Calculated properties

Compound & Space group & System & Functional & Result \\
\hline
SrGa4O7 & C2/c & -0.75% uniaxial strain along [010] & DFT-r2SCAN & lowest ω_opt(Γ) (< 0 if imaginary) 74.20 cm^-1; average high-frequency dielectric constant 3.112; mean long-wavelength refractive index 1.764 \\
VZrN2 & #174 & - & DFT-HSE06 & D(E) averaged from about 0.4 eV below to about 0.4 eV above E_F 0.325 states/eV per atom \\